DFT results

## ThScSb [I4/mmm]
DFT (r2SCAN) results
computed band gap: 0.0 eV

## ZnAl2Sb2Te [Imm2]
HSEsol results
computed band gap: 2.0 eV

## AuF4Rb2 [I4/mmm]
hybrid DFT (HSE06) results
computed band gap: 0.0 eV

## Y6NiI10 [P-1]
hybrid DFT (HSE06) results
computed band gap: 0.9 eV